{"formula": "orthorhombic CoNi₃B₂", "sg": "No. 42", "case": "[001] axis strained uniaxially by -3%", "xc": "PET-OMat-S (machine-learned potential)", "strain energy E_s [meV/atom]": 9.009, "uniaxial stress (+ tensile, − compressive) [GPa]": -11.25}
{"formula": "tetragonal SrIn₂Ag", "sg": "No. 123", "case": "[100] axis strained uniaxially by +3%", "xc": "DFT-PBE", "remark": "doubtful", "strain energy E_s [meV/atom]": 3.347}
{"formula": "trigonal ordered Ta₀.₅Nb₀.₅Al₅", "sg": "No. 149", "case": "under biaxial strain of +2.25% in the (0001) plane", "xc": "PET-OMAD-S (machine-learned potential)", "strain energy E_s [meV/atom]": 9.135, "avg. in-plane stress (+ = tension) [GPa]": 3.801}
{"formula": "Pb2ZrSnO6", "sg": "Amm2", "case": "-2.25% biaxial strain in the (100) plane, other dimensions held", "xc": "PET-OMAD-S (machine-learned potential)", "strain energy E_s [meV/atom]": 16.07, "avg. in-plane stress (+ = tension) [GPa]": -8.709}